Simulation summary

O₃RuSr (space group P2₁/m, monoclinic), (001) surface, O-terminated, with Sr beneath, from the bulk band edges / HSE06 / CBM depth below vacuum: 3.52 eV
4H-SnS2 (space group P63mc), Ga on Sn's site / r²SCAN+rVV10 with HSE06 band edges / acceptor level (0/-) above Ev: 0.76 eV / acceptor level (0/-) below Ec: 1.40 eV
Ti₂InN₀.₇₅C₀.₂₅ (space group P6₃/mmc, hexagonal), chemically disordered alloy / r2SCAN / mean atomic volume: 14.5 A^3/atom
breyite (CaO₃Si) (space group P1̄, triclinic), Si vacancy defect, 2i, frac. coords. 0.27 0.77 0.98, growth conditions minimizing the defect's E_form / r²SCAN with HSE06 band edges (remark: further charges may be stable) / formation energy at the VBM for charge state -4: 18.83 eV
Ge2SiO6 (space group C2/c), O vacancy, site 8f at 0.25 0.05 0.71 / DD-RSH-CAM (remark: further charges may be stable) / transition level (2+/0) above Ev: 3.58 eV / transition level (2+/0) below Ec: 5.45 eV
orthorhombic perovskite CrLaO₃, (100) surface, terminated by 2 O, with La beneath, from the bulk band edges / HSE06 / valence band maximum below the vacuum level: 6.22 eV
TlHCO₂ (space group Pnna, orthorhombic), O vacancy defect / DD-RSH-CAM / transition level (2+/0) above Ev: 3.17 eV / transition level (2+/0) below Ec: 2.65 eV / acceptor level (0/-) above Ev: 4.74 eV / acceptor level (0/-) below Ec: 1.08 eV / double acceptor level (-/2-) above Ev: 5.09 eV / double acceptor level (-/2-) below Ec: 0.73 eV
Ca₇LaN₃ (space group P3m1, trigonal) / r²SCAN+rVV10 / mean atomic volume: 26.6 A^3/atom
O₁₆Sn₇Ti (space group Immm, orthorhombic), H interstitial, in the growth limit that most favours this defect / r²SCAN with HSE06 band edges (remark: further charges may be stable) / formation energy at the VBM for charge state +1: -2.03 eV / formation energy at the VBM for charge state 0: 0.78 eV
Ga₂O₅Ti (space group Cmcm, orthorhombic), (001) surface, Ga-terminated, with O beneath, from the bulk band edges / HSE06 / CBM depth below vacuum: 2.85 eV
α-quartz O₂Si (space group P3₂21, trigonal), As substituting for Si neighboring an O vacancy defect / HSE06 (remark: the host may rearrange around As_Si–v_O(+1)) / total magnetic moment in charge state +1: 0 μB
Gd2S3-type O₃Y₂, O interstitial, in the growth limit that most favours this defect / r²SCAN with HSE06 band edges (remark: further charges may be stable) / formation energy at the VBM for charge state 0: 2.51 eV / formation energy at the VBM for charge state -2: 5.93 eV